Simulation summary

CsPt4O8 (space group C2/m) by HSE06 → maximum local magnetic moment 0.49 Bohr magnetons, magnetization 0.00 T, E(lowest non-FM order) − E(FM) -6 meV per magnetic atom